Calculated properties

Within optB86b-vdW, HfZrTiTe6 [P3m1] is found to have a density of electronic states g(E) within roughly 0.4 eV on either side of the Fermi level of 0.410 states/eV per atom. A scandium substitutional on calcium in tetragonal FeIrCaGe2 [#119] (1 out of 5) was studied in HSE06, where its substitutional energy equals -0.01 eV. rhombohedral AlZnAsS(11-20) surface [#160] (film thickness 5.9 Å) was studied in LDA (remark: doubtful: it includes the strain energy of another functional's geometry), where its γ_surf equals 0.84 J m⁻². Neutral antisite magnesium on the gold sublattice (site 1 of 4) in tetragonal Au9MnMg2 [#123] (24-site supercell) was studied in HSE06, where its spin polarization near the Fermi level equals -11.56 %, its total spin magnetic moment of the cell equals 9.567 μB and its maximum atom-resolved spin moment equals 4.588 μB. Within r²SCAN, neutral antisite germanium on the silicon sublattice (site 2 of 8) in triclinic Sn3Ge3Si8 [#1] (42-site supercell) is found to have a density of electronic states g(E) within roughly 0.4 eV on either side of the Fermi level of 0.040 states/eV per atom. monoclinic Sn4Pb4Se2Te3S3 [#12] was studied in vdW-DF2 (remark: doubtful: it includes the strain energy of another functional's geometry), where its formation energy per atom equals -0.44 eV atom⁻¹. W substituting for Mo (site 1 of 4) in TaMo3 [P4/mmm] (1 in 24) was studied in r²SCAN, where its substitutional energy equals 0.20 eV. tetragonal Cr3W2V(110) surface [#123] (film thickness 4.2 Å) was studied in PBEsol, where its density of electronic states g(E) within roughly 0.2 eV on either side of the Fermi level equals 1.493 states/eV per atom. Within PBEsol, Mg4Pt2PdAu [R-3m] is found to have a density of electronic states g(E) within roughly 0.2 eV on either side of the Fermi level of 0.366 states/eV per atom, a C11 of 186.5 GPa, a C12 of 92.02 GPa, a C13 of 66.06 GPa, a C33 of 211.0 GPa and a C44 of 21.86 GPa. Within HSE06, hexagonal Zn4AuHf(11-20) surface [#191] (film thickness 4.3 Å) (remark: doubtful: it includes the strain energy of another functional's geometry) is found to have a γ_surf of 1.12 J m⁻². Within vdW-DF2, hexagonal InAg5 [#189] is found to have a density of electronic states g(E) within roughly 0.4 eV on either side of the Fermi level of 0.280 states/eV per atom. Within PBEsol, the neutral vanadium vacancy in tetragonal VNbO5 [#129] (28-site supercell) is found to have a theoretical occupied-unoccupied gap of 0.000 eV. Zn substituting for Mg in Mg2Hf2Ti [I4/mmm] (1 in 10) was studied in r²SCAN, where its substitutional energy equals -0.13 eV. A (110) film of AgMg3Sr4 (~11 Å thick, indexed on the ordered crystal's axes, outermost Sr replaced by Ba) was studied in r²SCAN, where its work function φ equals 2.51 eV. rhombohedral Zn2Au5Pt [#160] (pair arrangement: intermediate) was studied in r²SCAN, where its lattice parameter a equals 5.808 Å, its c-axis length equals 26.92 Å and its shortest Pt–Pt distance equals 4.188 Å. Within HSE03, orthorhombic In2ZnPdPt2Hf3(010) surface [#38] (film thickness 6.4 Å) is found to have a work function φ of 4.28 eV.